Calculated properties

amorphous In-Ga-Zn-O (In:Ga:Zn = 1:1:2), Zn atom (bonded to 4 O; 3.22 Å from the defect) at an O vacancy with one H 3.1 Å away (charge -1; as H on metal; the missing O was bonded to 1 In, 1 Ga and 2 Zn; the metals nearest to the vacant site are In at 1.7 Å, In at 2.1 Å, Zn at 2.2 Å, Ga at 2.7 Å and Zn at 3.2 Å) by r2SCAN (remark: not checked against measurements; a learned potential made the glass; metals trap two of the electrons, and in HSE06 such forms are almost never as stable as charge +1; includes a lasting rearrangement of the glass; without the cell's charged background, about 0.2 eV higher per unit of positive charge; with the core hole its sign may differ) → initial-state ΔBE(Zn 1s) vs. the Zn mean in the defect-free film -0.20 eV, initial-state contribution to the Zn 1s binding energy shift, referenced to the same atom with no defect present -0.05 eV
amorphous Ga2O3, O atom (of a hydroxyl; neighbours Ga at 1.88 Å (which has 4 O), Ga at 1.93 Å (5 O); H at 0.979 Å; 0.98 Å from the defect) at an O vacancy holding two H (charge +2; as one H on metal and a hydroxyl; the missing O was bonded to 3 Ga; nearest metals Ga at 1.9 Å, Ga at 2.3 Å, Ga at 2.5 Å, Ga at 2.7 Å and Ga at 2.9 Å) by r2SCAN (remark: not checked against measurements; a learned potential made the glass; without the cell's charged background, about 0.2 eV higher per unit of positive charge; with the core hole its sign may differ) → initial-state ΔBE(O 1s) vs. the O mean in the defect-free film 1.27 eV, initial-state contribution to the O 1s binding energy shift, referenced to the same atom with no defect present 1.26 eV
hafnium oxide (HfO2) (space group Pca21), nearest-neighbor Ti_Hf–Zr_Hf pair, charge +1, spin 1/2, about C1 symmetry, nucleus: Ti with 7 O at 1.88 to 2.27 Å, part of the defect, 2.15 Å from the atom with the most spin by DD-PBE0 on HSE06 geometries (remark: not checked against measurements; a lower, rearranged state exists; the electron may be partly the host's own) → nuclear quadrupole coupling constant CQ of ⁴⁷Ti 30.7 MHz
gas-phase electron-impact dissociative ionization ZrCl4(AsH3) + e⁻ → AsH3⁺ + ZrCl4 + 2e⁻ by CCSD(T)//ωB97X-D3(BJ) (remark: not checked against measurements) → thermodynamic threshold energy at 0 K 9.97 eV
H-terminated Si(110) (one H per surface Si atom), etch step (*Si)(*SiH)2SiH + Br2(g) → (*Si)(*SiH)2SiBr + HBr(g) (Br2 replacing H), 1.25 nm² cell by rev-vdW-DF2//r2SCAN+rVV10 (remark: not checked against measurements) → energy change on adsorption of the intact reactant (negative if bound) -0.34 eV, reaction energy from separated reactants to separated products -1.79 eV
reaction Ti(N(CH3)2)3(Cp)* → Ti(N(CH3)2)2(Cp)* + N(CH3)2* on Si-terminated C54-TiSi2(111) precovered with 8.8 Cl per nm², 1.82 nm² cell by harmonic transition-state theory on rev-vdW-DF2 (remark: this method missed its lab check on clean surfaces' barriers; the surface itself rearranges; the layer rearranges into a lower form than its reference; an adsorbed state may be short-lived; counts from the reactant's rearranged layer; the top may be too high, as its layer is in a higher form than the reactant's; may include a further rebuilding of the surface; may be too fast, as any rise to the separated fragments isn't counted) → log10 k_fwd (s⁻¹) at 200 °C 0.0, log10 k_fwd (s⁻¹) at 300 °C 1.8, log10 k_fwd (s⁻¹) at 400 °C 3.1
Fe/Nb(110), single adatom at a close-packed step by transition-state theory on r2SCAN+rVV10 with PBEsol's prefactor (remark: this method missed its lab check on barriers; the adatom is metastable, as it's lower once it enters or rearranges the surface; the slab's magnetism may be an artefact) → per-path rate constant for hopping along the foot of the step at 25 °C 1.6e+06 s⁻¹, per-path rate constant for hopping along the foot of the step at 100 °C 2.9e+07 s⁻¹, per-path rate constant for hopping along the foot of the step at 250 °C 7.7e+08 s⁻¹, per-path rate constant for hopping along the foot of the step at 400 °C 4.8e+09 s⁻¹
single oxygen vacancy with an added SH unit near the amorphous SiO2/amorphous InGaZnO4 heterointerface, 1.3 Å into the amorphous InGaZnO4 from interface 1 by r2SCAN (remark: one site in one model; a lower structure may be missing; the passivant doesn't stay bonded at the defect; includes a wider rearrangement of the stack; not checked against measurements) → binding energy of SH at the defect relative to a free SH radical (positive if bound), same charge +2 before and after 1.44 eV, Eb(SH) (free-radical reference, EF = E_CBM of a-InGaZnO4, positive if bound) 2.82 eV
reaction HfH(cyclo[CCHCHCHCH])* → HfH* + cyclo[CCHCHCHCH]* on Hf/N-terminated HfN(100) by harmonic transition-state theory on rev-vdW-DF2 (remark: this method missed its lab check on barriers; DFT didn't follow the whole path) → log10 k_fwd (s⁻¹) at 200 °C -10.2, log10 k_fwd (s⁻¹) at 300 °C -6.2, log10 k_fwd (s⁻¹) at 400 °C -3.3, log10 of the site-normalized backward rate constant in s⁻¹ at unit coverages, 300 °C 8.9
reaction Si2Cl6* → 2 SiCl3* on Si-terminated IrSi(011) (axes b < a < c) precovered with 5.1 F per nm², 1.57 nm² cell by r2SCAN+rVV10//rev-vdW-DF2 (remark: the same calculation in rev-vdW-DF2 missed its lab check on clean surfaces' barriers; only an estimate, as no saddle converged; the clean surface's value is doubtful) → coverage-induced shift of the transition-state energy from its clean-surface value, both relative to the gas phase 1.88 eV
clean GaN(10-10), C atom (bonded to 3 H and C; one of 3 alike) of intact adsorbed AlEt3, coverage 1.01 per nm² by r2SCAN ΔSCF on r2SCAN+rVV10 geometries (remark: its lab check passed, but had no case like this; at best metastable, as a reacted form is lower) → C 1s core ionization energy (relative to the vacuum level of the surface with no adsorbate, calibrated using one experimental peak) 289.91 eV
wurtzite ZnO, N_i, charge +1, 2 unpaired electrons, no free-carrier scattering, 1e20 defects/cm³ by PBEsol (partly with r2SCAN force constants) + T-matrix and Boltzmann transport (remark: the same calculation in r2SCAN missed its lab check on dopants that give free carriers; the defect's scattering is probably a little low; leaves out scattering by the defect's spin or reorientation; from a small supercell, whose images affect the defect strongly) → mean defect-induced phonon scattering rate at 1.5 THz 1.9 ns⁻¹, mean defect-induced phonon scattering rate at 2 THz 11 ns⁻¹, mean defect-induced phonon scattering rate at 3 THz 48 ns⁻¹, mean defect-induced phonon scattering rate at 4 THz 42 ns⁻¹